Simulation summary

## Si30Te50S20 glass
r2SCAN+rVV10 results
remark: a learned potential made the glass
harmonic heat capacity (100 K): 0.190 J/(g K)
harmonic heat capacity (150 K): 0.230 J/(g K)
harmonic heat capacity (200 K): 0.257 J/(g K)
harmonic heat capacity (250 K): 0.274 J/(g K)
harmonic heat capacity (300 K): 0.285 J/(g K)
harmonic heat capacity (400 K): 0.297 J/(g K)

## Si50C36N14 glass (2.302 g/cc)
r2SCAN+rVV10 results
remark: a learned potential made the glass
harmonic heat capacity (100 K): 0.191 J/(g K)
harmonic heat capacity (150 K): 0.367 J/(g K)
harmonic heat capacity (200 K): 0.526 J/(g K)
harmonic heat capacity (250 K): 0.658 J/(g K)
harmonic heat capacity (300 K): 0.764 J/(g K)
harmonic heat capacity (400 K): 0.913 J/(g K)

## 66.7Al2O3-25MgO-8.3SiO2 glass (mol%)
r2SCAN+rVV10 results
remark: a learned potential made the glass
harmonic heat capacity (100 K): 0.233 J/(g K)
harmonic heat capacity (150 K): 0.410 J/(g K)
harmonic heat capacity (200 K): 0.566 J/(g K)
harmonic heat capacity (250 K): 0.695 J/(g K)
harmonic heat capacity (300 K): 0.796 J/(g K)
harmonic heat capacity (400 K): 0.936 J/(g K)

## Sb45Se55 glass
r2SCAN+rVV10 results
remark: a learned potential made the glass
harmonic heat capacity (500 K): 0.251 J/(g K)
harmonic heat capacity (600 K): 0.252 J/(g K)

## 84Ta2O5-16La2O3 glass (mol%)
r2SCAN+rVV10 results
remark: a learned potential made the glass
harmonic heat capacity (100 K): 0.134 J/(g K)
harmonic heat capacity (150 K): 0.192 J/(g K)
harmonic heat capacity (200 K): 0.236 J/(g K)
harmonic heat capacity (250 K): 0.270 J/(g K)
harmonic heat capacity (300 K): 0.295 J/(g K)
harmonic heat capacity (400 K): 0.328 J/(g K)

## amorphous C55Si33N12 at 2.682 g/cm³
r2SCAN+rVV10 results
remark: a learned potential made the glass
harmonic heat capacity (100 K): 0.164 J/(g K)
harmonic heat capacity (150 K): 0.328 J/(g K)
harmonic heat capacity (200 K): 0.487 J/(g K)
harmonic heat capacity (250 K): 0.629 J/(g K)
harmonic heat capacity (300 K): 0.749 J/(g K)
harmonic heat capacity (400 K): 0.934 J/(g K)

## amorphous C43H29N15Si13 at 1.940 g/cm³
r2SCAN+rVV10 results
remark: a learned potential made the glass
harmonic heat capacity (500 K): 1.34 J/(g K)
harmonic heat capacity (600 K): 1.49 J/(g K)

## amorphous Al65Si35 oxynitride with 25% N
r2SCAN+rVV10 results
remark: a learned potential made the glass
harmonic heat capacity (500 K): 0.994 J/(g K)
harmonic heat capacity (600 K): 1.05 J/(g K)

## 66Al2O3-22.6Ta2O5-11.3TiO2 glass (mol%)
r2SCAN+rVV10 results
remark: a learned potential made the glass
harmonic heat capacity (500 K): 0.624 J/(g K)
harmonic heat capacity (600 K): 0.654 J/(g K)

## amorphous Sb36Ge28Se36
r2SCAN+rVV10 results
remark: a learned potential made the glass
harmonic heat capacity (100 K): 0.199 J/(g K)
harmonic heat capacity (150 K): 0.232 J/(g K)
harmonic heat capacity (200 K): 0.247 J/(g K)
harmonic heat capacity (250 K): 0.254 J/(g K)
harmonic heat capacity (300 K): 0.259 J/(g K)
harmonic heat capacity (400 K): 0.263 J/(g K)

## 70.1SiO2-26B2O3-3.9Li2O glass (mol%)
r2SCAN+rVV10 results
remark: a learned potential made the glass
harmonic heat capacity (100 K): 0.293 J/(g K)
harmonic heat capacity (150 K): 0.448 J/(g K)
harmonic heat capacity (200 K): 0.583 J/(g K)
harmonic heat capacity (250 K): 0.700 J/(g K)
harmonic heat capacity (300 K): 0.800 J/(g K)
harmonic heat capacity (400 K): 0.960 J/(g K)

## 75.8SnO2-24.2In2O3 glass (mol%)
r2SCAN+rVV10 results
remark: a learned potential made the glass
harmonic heat capacity (100 K): 0.158 J/(g K)
harmonic heat capacity (150 K): 0.233 J/(g K)
harmonic heat capacity (200 K): 0.292 J/(g K)
harmonic heat capacity (250 K): 0.335 J/(g K)
harmonic heat capacity (300 K): 0.367 J/(g K)
harmonic heat capacity (400 K): 0.407 J/(g K)

## amorphous Si88H12 at 2.281 g/cm³
r2SCAN+rVV10 results
remark: a learned potential made the glass
harmonic heat capacity (100 K): 0.302 J/(g K)
harmonic heat capacity (150 K): 0.469 J/(g K)
harmonic heat capacity (200 K): 0.598 J/(g K)
harmonic heat capacity (250 K): 0.691 J/(g K)
harmonic heat capacity (300 K): 0.756 J/(g K)
harmonic heat capacity (400 K): 0.835 J/(g K)

## 40.9Al2O3-48.5HfO2-10.6Ta2O5 glass (mol%)
r2SCAN+rVV10 results
remark: a learned potential made the glass
harmonic heat capacity (500 K): 0.476 J/(g K)
harmonic heat capacity (600 K): 0.497 J/(g K)

## an amorphous solid of 53.5% N, 46.5% Si by atoms, at 2.68 g/cm³
r2SCAN+rVV10 results
remark: a learned potential made the glass
harmonic heat capacity (500 K): 0.963 J/(g K)
harmonic heat capacity (600 K): 1.03 J/(g K)

## Ge17Se55S28 glass
r2SCAN+rVV10 results
remark: a learned potential made the glass
harmonic heat capacity (100 K): 0.241 J/(g K)
harmonic heat capacity (150 K): 0.296 J/(g K)
harmonic heat capacity (200 K): 0.326 J/(g K)
harmonic heat capacity (250 K): 0.344 J/(g K)
harmonic heat capacity (300 K): 0.356 J/(g K)
harmonic heat capacity (400 K): 0.368 J/(g K)

## 45HfO2-28SiO2-18MgO-9TiO2 glass (mol%)
r2SCAN+rVV10 results
remark: a learned potential made the glass
harmonic heat capacity (100 K): 0.152 J/(g K)
harmonic heat capacity (150 K): 0.234 J/(g K)
harmonic heat capacity (200 K): 0.300 J/(g K)
harmonic heat capacity (250 K): 0.351 J/(g K)
harmonic heat capacity (300 K): 0.391 J/(g K)
harmonic heat capacity (400 K): 0.445 J/(g K)

## Hf0.53Al0.47O1.284N0.321 glass
r2SCAN+rVV10 results
remark: a learned potential made the glass
harmonic heat capacity (100 K): 0.128 J/(g K)
harmonic heat capacity (150 K): 0.200 J/(g K)
harmonic heat capacity (200 K): 0.261 J/(g K)
harmonic heat capacity (250 K): 0.310 J/(g K)
harmonic heat capacity (300 K): 0.347 J/(g K)
harmonic heat capacity (400 K): 0.396 J/(g K)

## 58.1HfO2-16.3Al2O3-25.6SiO2 glass (mol%)
r2SCAN+rVV10 results
remark: a learned potential made the glass
harmonic heat capacity (100 K): 0.141 J/(g K)
harmonic heat capacity (150 K): 0.218 J/(g K)
harmonic heat capacity (200 K): 0.281 J/(g K)
harmonic heat capacity (250 K): 0.332 J/(g K)
harmonic heat capacity (300 K): 0.371 J/(g K)
harmonic heat capacity (400 K): 0.425 J/(g K)

## amorphous Sb21Ag15Te56Se8
r2SCAN+rVV10 results
remark: a learned potential made the glass
harmonic heat capacity (100 K): 0.177 J/(g K)
harmonic heat capacity (150 K): 0.193 J/(g K)
harmonic heat capacity (200 K): 0.200 J/(g K)
harmonic heat capacity (250 K): 0.203 J/(g K)
harmonic heat capacity (300 K): 0.204 J/(g K)
harmonic heat capacity (400 K): 0.206 J/(g K)

## Si0.82Al0.18O0.378N1.021 glass
r2SCAN+rVV10 results
remark: a learned potential made the glass
harmonic heat capacity (100 K): 0.178 J/(g K)
harmonic heat capacity (150 K): 0.332 J/(g K)
harmonic heat capacity (200 K): 0.474 J/(g K)
harmonic heat capacity (250 K): 0.598 J/(g K)
harmonic heat capacity (300 K): 0.703 J/(g K)
harmonic heat capacity (400 K): 0.861 J/(g K)

## As26Si23Te51 glass
r2SCAN+rVV10 results
remark: a learned potential made the glass
harmonic heat capacity (100 K): 0.183 J/(g K)
harmonic heat capacity (150 K): 0.217 J/(g K)
harmonic heat capacity (200 K): 0.237 J/(g K)
harmonic heat capacity (250 K): 0.248 J/(g K)
harmonic heat capacity (300 K): 0.255 J/(g K)
harmonic heat capacity (400 K): 0.263 J/(g K)

## Si63N18H19 glass (2.310 g/cc)
r2SCAN+rVV10 results
remark: a learned potential made the glass
harmonic heat capacity (100 K): 0.268 J/(g K)
harmonic heat capacity (150 K): 0.437 J/(g K)
harmonic heat capacity (200 K): 0.578 J/(g K)
harmonic heat capacity (250 K): 0.690 J/(g K)
harmonic heat capacity (300 K): 0.777 J/(g K)
harmonic heat capacity (400 K): 0.898 J/(g K)

## 91.3SiO2-8.7B2O3 glass (mol%)
r2SCAN+rVV10 results
remark: a learned potential made the glass
harmonic heat capacity (100 K): 0.270 J/(g K)
harmonic heat capacity (150 K): 0.419 J/(g K)
harmonic heat capacity (200 K): 0.546 J/(g K)
harmonic heat capacity (250 K): 0.655 J/(g K)
harmonic heat capacity (300 K): 0.749 J/(g K)
harmonic heat capacity (400 K): 0.895 J/(g K)